Simulation summary

Crystal	Space group	Functional	Remark	Result
InAlN (In content 18.75%)/AlGaN (Al content 50%) interface (substrate: GaN(0001))	-	HSE06 with spin–orbit coupling	this method failed a lab check: barrier for holes	hole barrier from the first layer into the second -0.069 eV
NpDyBa2O6	C2/m	r²SCAN	-	sizes of spin moments without 4f moments (with spin-orbit coupling, Np) 1.70 μB
Au4AgBa	F-43m	r²SCAN	-	field gradient Vzz (Au) -25.0 ×10²¹ V/m²; field gradient's asymmetry (Au) 0.00; quadrupole coupling size (Au) 331 MHz; highest NQR line (Au) 165 MHz
IrCo3La2As4	P-4m2	r²SCAN	-	field gradient Vzz (Ir) -4.10 ×10²¹ V/m²; field gradient's asymmetry (Ir) 0.00
Mn2RhIr6	C2/m	r²SCAN	-	field gradient's asymmetry (Rh) 0.74
CoPt5	Cmmm	r²SCAN	-	electrons per atom (filled shells, Co 3d) 7.5; band centre from the Fermi level (filled shells, Co 3d) -2.83 eV; electrons per atom (filled shells, Pt 5d) 9.0; band centre from the Fermi level (filled shells, Pt 5d) -3.53 eV
Rb8I3Cl4	C2/m	r2SCAN+rVV10	-	nearest neighbours (Rb–Cl) 3.32 Å; nearest neighbours (Rb–I) 3.47 Å
CaEu4F10	Immm	r2SCAN+U	-	Curie Weiss temperature -0.067 K